With RPBE//rev-vdW-DF2, we obtain for MoH2Cp2 adsorbed on Mo(110) precovered with 4.6 H per nm² (in-plane cell area 1.75 nm²) (remark: the same calculation in rev-vdW-DF2 missed its lab check on clean surfaces; an adsorbate's ring lies on the surface, and has nearly left its metal; an adsorbed state may be short-lived; it may split as it lands) a coverage-induced change in adsorption energy from the clean surface (positive if weaker) of 0.16 eV.